## aqueous cleavage of the Si-Ge bond of Si(OH)-Ge at a corner of a ten-atom cage cut from silicon and capped with H, as on a (111) face, with Si elsewhere (a cluster model of SiGe) by F⁻, 3 extra explicit H2O, [etchant] = 1 M, associative pathway
r2SCAN-D4/SMD//B3LYP-D4 results
remark: this method missed its lab check; ωB97M-V's barriers for Ge and SiGe are far above those from measured etch rates
effective activation Gibbs energy at 25 °C (maximum rise above the lowest preceding minimum, reactants included): 41.0 kJ mol⁻¹
log10 of the Eyring rate constant per bond (s⁻¹) at 25 °C and 1 M etchant: 5.6

## hydroxylated h-La₂O₃(0001) (10.0 OH nm⁻²), band of the Mo-O stretch of OH bonded to two La and Mo (one mode per cell) at the reacting site after the step O-H* + MoO2Cl2 → O-MoO2Cl* + HCl, cell area 1.2 nm²
DFT-PBEsol results
remark: not checked against measurements; one of several forms of this termination; the product may have lower forms
IR intensity per cell from the dynamic dipole normal to the surface: 0.7 km/mol

## hydroxylated α-cristobalite SiO₂(101) (single silanols, 4.9 OH/nm²), reaction O-Ge(OEt)3* + H2O → O-Ge(OH)(OEt)2* + EtOH (co-reactant's ligand exchange; following O-H* + Ge(OEt)4 → O-Ge(OEt)3* + EtOH; the grafted Ge is bonded to one O of the surface), 1.63 nm² supercell
RPBE//r2SCAN+rVV10 results
remark: not checked against measurements
energy change on reactant adsorption (adsorbed minus separated): -0.43 eV
reaction energy from separated reactants to separated products: -0.07 eV
overall reaction energy at the most favourable site found (isolated reactants → isolated products): -0.24 eV
relative energy of the adsorbed product state before desorption (separated reactants = 0): -0.24 eV
desorption energy E_des of the gaseous product: 0.17 eV

## the reaction SiH3N(CH3)2* → SiH2N(CH3)2* + H* on Si-terminated TaSi2(10-12) precovered with 7.9 CH3O per nm², 1.53 nm² cell
harmonic transition-state theory on r2SCAN+rVV10//rev-vdW-DF2 results
remark: the same calculation in rev-vdW-DF2 missed its lab check on clean surfaces' barriers; the surface itself rearranges; the layer rearranges into a lower form than its reference; an adsorbed state may be short-lived; it may split as it lands; the layer has a lower arrangement that the search missed; counts from the reactant's rearranged layer; the top may be too high, as its layer is in a higher form than the reactant's; the search may have missed a lower arrangement of the layer; may include a further rebuilding of the surface; may be too fast, as any rise to the separated fragments isn't counted
log10 of the rate constant of the forward reaction in s⁻¹ at 200 °C: 1.9
log10 of the rate constant of the forward reaction in s⁻¹ at 300 °C: 3.2
log10 of the rate constant of the forward reaction in s⁻¹ at 400 °C: 4.1

## reaction Zr(N(CH3)2)3(Cp)* → Zr(N(CH3)2)3* + (Cp)* on Al-terminated D023-ZrAl3(110)
harmonic transition-state theory on RPBE//rev-vdW-DF2 results
remark: only an estimate, as no saddle converged; the reactant is unbound in this method, so this means little
log10 of the rate constant of the forward reaction in s⁻¹ at 200 °C: 3.0
log10 of the rate constant of the forward reaction in s⁻¹ at 300 °C: 5.0
log10 of the rate constant of the forward reaction in s⁻¹ at 400 °C: 6.4

## cubic Sc₂O₃ (No. 206), hydrogen–vacancy defect pair (Hᵢ–V_Sc), charge state 0, at the Sc site coordinated by 6 O at 2.08–2.16 Å
DFT (r2SCAN) results
remark: such values missed their lab check, which had only other elements
initial-state Sc 2p BE shift vs. pristine bulk (one atom, 3.0 Å from defect center): -0.17 eV
initial-state Sc 2p core-level binding-energy shift relative to the perfect crystal (single atom 3.2 Å from the defect center, lower value of the 2 inequivalent sites at that distance): -0.03 eV
initial-state Sc 2p core-level shift (CLS, binding-energy scale) from pristine bulk for one atom in the shell 3.2 Å from the defect center, higher in value of the shell's 2 site classes: 0.07 eV
initial-state Sc 2p BE shift vs. pristine bulk (one atom, 3.4 Å from defect center): -0.10 eV
initial-state Sc 2p core-level binding-energy shift relative to the perfect crystal (single atom 3.5 Å from the defect center, lower value of the 2 inequivalent sites at that distance): -0.47 eV
initial-state Sc 2p core-level shift (CLS, binding-energy scale) from pristine bulk for one atom in the shell 3.5 Å from the defect center, higher in value of the shell's 2 site classes: -0.29 eV

## AlI₃/Al₃Ti(110) (Al termination, N(CH₃)₂ precoverage 3.6 nm⁻²), surface cell area 1.4 nm²
r2SCAN+rVV10//rev-vdW-DF2 results
remark: the same calculation in rev-vdW-DF2 missed its lab check on clean surfaces; the layer rearranges into a higher form than its reference, and a lower one may exist
adsorption energy E_ads (negative = bound): -1.59 eV

## ZnO with 8.33% cation-site Cd doping in the layered-hexagonal (h-BN-type) phase, layers held planar, pinned to the wurtzite polymorph's (0001) surface mesh, biaxial in-plane strain of -2%, cation disorder from a single Zn₄₄Cd₄O₄₈ SQS
HSE06 on r2SCAN+rVV10 geometries results
remark: this method missed its lab check
calculated energy band gap (counting any defect levels): 2.33 eV

## IrO2 (P42/mnm), P trapped at a vacancy of Ir
r2SCAN+rVV10 on rescaled r2SCAN geometries results
remark: not checked against measurements
log₁₀(N_vac/N_host) for a trapped P fraction of 0.5 at T = 100 °C: -106.3
log₁₀(N_vac/N_host) for a trapped P fraction of 0.5 at T = 400 °C: -59.1
log₁₀(N_vac/N_host) for a trapped P fraction of 0.5 at T = 800 °C: -37.2

## F-terminated amorphous HfO₂ (6.7 F nm⁻²), surface F atom (bonded to Hf; accepting an H bond from N; 1.7 Å below the adsorbate-free surface's top heavy atom) beside intact adsorbed N2H4, adsorption density 0.84 nm⁻²
r2SCAN on r2SCAN+rVV10 geometries results
remark: one small patch, and a learned potential made the glass; the surface is metastable, as it has a lower form; a bond of the surface opens
ground-state QTAIM charge of F: -0.77 e
Bader charge of F with the core hole (hole charge included): 0.01 e

## SiH₃CH₃ adsorbate on the Ni/Si-terminated NiSi(111) slab with a pre-existing Si adlayer of 2.6 atoms nm⁻², surface cell area 1.16 nm²
optB88-vdW//rev-vdW-DF2 results
remark: the same calculation in rev-vdW-DF2 missed its lab check on clean surfaces
adsorption energy E_ads (negative = bound): -0.39 eV
adsorption energy penalty vs. the clean surface (positive = weaker binding): 0.03 eV

## wurtzite AlN (P63mc), Al on N's site, net spin 1 μB at charge -1 and 0 μB at charge -2
DFT (r2SCAN) results
remark: such energies were too low in their lab check
vertical luminescence energy for conduction-band electron capture, initial defect charge -1: 0.09 eV
Franck-Condon photoionization energy for electron release from charge -2: 1.40 eV
photon energy of vertical emission on hole capture at charge -2, if radiative: 3.51 eV
vertical photoionisation energy for hole release from charge state -1: 4.82 eV

## Ge-doped MgZnO₂ (Pmc2₁), 12.5% Ge_Zn, 2.6×10²¹ cm⁻³, ordered alloy, neutral dopant supercell, cell not relaxed after doping (undoped r2SCAN lattice), m site, no spin-orbit
HSE06 on r2SCAN geometries results
remark: not checked against measurements; the host is distorted throughout the cell; another form is close in energy, and other methods may prefer it
calculated mean energy of the Ge s in-gap level relative to the valence band maximum: 1.86 eV
calculated germanium s gap-level bottom, from the VBM: 1.77 eV
calculated E_top − E_VBM of the Ge s in-gap band: 1.95 eV
degree of filling of the Ge s level within the gap: 100 %
Ge character of the Ge s-like in-gap state: 32 %

## amorphous In-Ga-O with In:Ga = 2:1, In atom (with a share of the trapped electrons; neighbours O at 2.12, 2.19, 2.20 and 2.27 Å; nearest metal In at 2.77 Å; 3.79 Å from the defect) at interstitial H (charge -1; as a hydroxyl; nearest metals In at 2.4 Å, In at 2.5 Å, In at 2.5 Å, In at 2.6 Å and Ga at 3.0 Å)
r2SCAN ΔSCF results
remark: not checked against measurements; a learned potential made the glass; metals trap two of the electrons, and in HSE06 such forms are almost never as stable as charge +1; includes a lasting rearrangement of the glass; without the cell's charged background, about 0.2 eV higher per unit of positive charge
ΔBE(In 3d) relative to the In mean in the defect-free film: -0.52 eV

## Ge/Sn co-substituted Pca2₁ ZrO₂ (Ge on 6.25% of cation sites, Sn on 6.25% of cation sites), zero pressure, one Zr₂₈Ge₂Sn₂O₆₄ SQS
DFT (r2SCAN) results
remark: not checked against measurements; the polar phase is strongly distorted; uncertain, as one strain is very soft
K_VRH: 152 GPa
modulus of rigidity (Hill average): 67 GPa

## bare Co(0001), C atom (bonded to 2 H, C and S) of intact adsorbed BuSH, coverage 1.19 per nm²
PBEsol ΔSCF on r2SCAN+rVV10 geometries results
remark: not checked against measurements; at best metastable, as a reacted form is lower
core-level C 1s binding-energy shift (relative to C bonded to 2 H, C and S in gaseous BuSH, after adding the adsorbate-free surface's work function): -1.21 eV